Simulation summary

formula & space group & case & theory & result \\
\hline
Co3 Ge1 Si2 Ti3 & #174 & under uniaxial strain of -2.4% in the [1$\bar{1}$00] direction & PET-OMat-S (machine-learned potential) & energy relative to the unstrained cell 5.171 meV/atom; uniaxial stress, positive in tension -5.237 GPa \\
Ba1 O6 Pb1 Sn2 & #121 & - & DFT (PBE) & density 7.835 g/cm³; mean distance to the nearest neighbour 2.223 Å; lattice constant a 5.846 Å; lattice constant c 8.410 Å; mean distance from the Ba site to its 8 nearest neighbours 2.855 Å \\
Nb1 Si8 W3 & #65 & - & PET-OMAD-S (machine-learned potential) & formation energy -0.47 eV/atom \\
Se1 Te3 W2 & - & free-standing 2D crystal, +3% in-plane uniaxial strain perpendicular to the shortest lattice vector & rev-vdW-DF2 & energy relative to the unstrained cell 8.860 meV/atom; uniaxial stress, positive in tension 2.587 N/m \\